- ordered In₀.₂Ga₀.₈As [R3m]: DFT-PBEsol bulk modulus 65 GPa
- LaNaO₂ [R-3m], on the lattice of LaCuO2: DFT-HSE06 calculated energy band gap 3.03 eV
- Ir3Si [P4/mmm]: DFT-PBEsol ΔEf -0.18 eV atom⁻¹ [observed: Ir3Si (I4/mcm): formation enthalpy = -36.7 kcal/mol, or -0.398 eV/atom (298 K)]
- Ga₃Al₂P₄Bi [R3m]: DFT-PBEsol ΔEf -0.31 eV atom⁻¹
- ordered Hg₀.₅Zn₀.₅Te [I-42d], at 4.5 GPa: DFT-PBEsol mean atomic volume 28.6 Å^3/atom
- Ti₂Ta₂Cr [P-1]: DFT-HSE06 mean atomic volume 16.3 Å^3/atom
- MgZnCdSeTe₂ [C2]: DFT-r2SCAN mean nearest-neighbour (NN) distance of zinc for a coordination number of 4 2.609 Å, mean nearest-neighbour (NN) distance of cadmium for a coordination number of 4 2.790 Å
- Ca6CuAu2Bi3 [Immm]: vdW-DF3-opt2 ΔEf -0.77 eV atom⁻¹
- CoNiCuSn₂ [P3m1]: DFT-PBEsol lowest zone-center optical phonon frequency (negative if imaginary) 108.8 cm^-1
- β-TeO₃, +2.4% biaxial strain in the (0001) plane: DFT (LDA) energy relative to the unstrained structure 5.314 meV atom⁻¹, average in-plane normal stress (+ tensile, − compressive) 3.177 GPa
- VPtAl₂ [P4/mmm]: PET-OMAD-S (machine-learned potential) lowest zone-center optical phonon frequency (negative if imaginary) 115.2 cm^-1
- EuPd₂Pt₂Ag [Imm2]: vdW-DF-cx+U DOS within ~0.2 eV of EF 0.707 states/eV per atom, spin polarization near EF 13.82 %, maximum local spin moment 6.663 μB
- LaSeO₃Cl [P2₁/m]: DFT-r2SCAN (remark: without LO-TO splitting) ω_max(Γ) 856 cm^-1
- HfPd₂Cu [I4/mmm]: rev-vdW-DF2 mean atomic volume 15.3 Å^3/atom
- ScZn₂Ge [P4/mmm]: PET-MAD-S 1.6 (machine-learned potential) lowest zone-center optical phonon frequency (negative if imaginary) 80.40 cm^-1
- magnesite (MgCO₃), +1.5% biaxial strain in the (0001) plane: DFT-PBEsol a-axis lattice constant 4.718 Å, cell length c 14.71 Å, density ρ 2.962 g/cc, average nearest-neighbour interatomic distance 1.460 Å, shortest O–neighbor distance in the first coordination shell 1.295 Å, maximum first-shell O–neighbour separation r_max 1.295 Å [observed: unstrained MgCO3 (magnesite, R-3c): a = 4.633, c = 15.016 Å, density = 3 g/cm³ (specific gravity)]
- LuBiV₂O₈ [I-4]: PET-OMat-S (machine-learned potential) mean atomic volume 12.4 Å^3/atom
- Sr2AlNbO6 [Fm-3m], +1.6% uniaxial strain along [110]: DD-PBE0 calculated lowest direct band-gap energy E_dir 5.075 eV
- VInF3 [Pm-3m]: PBEsol+DMFT largest paramagnetic-state d-shell local moment at long times 2.953 μB, largest equal-time local magnetic moment of any d shell 2.991 μB
- Lu₂Ru₃Pt [R-3m], on the lattice of La2Ru3Pt: DFT-PBEsol (remark: without LO-TO splitting) ω_max(Γ) 214 cm^-1
- YVS4 [P-1], at 2 GPa: PET-OMat-S+D3(BJ) (machine-learned potential) mean atomic volume 21.6 Å^3/atom
- TaIr [P4/mmm]: DFT-PBEsol (remark: without LO-TO splitting) ω_max(Γ) 179 cm^-1
- SrTiPt [P4/nmm], on the lattice of SrHfPt: DFT-PBEsol product of resistivity and electron mean free path along the c direction 115.5 10⁻¹⁶ Ω m²
- ScZr₃Sn₂ [P-4m2]: DFT-r2SCAN electrical resistivity at 300 K 70.4 uOhm cm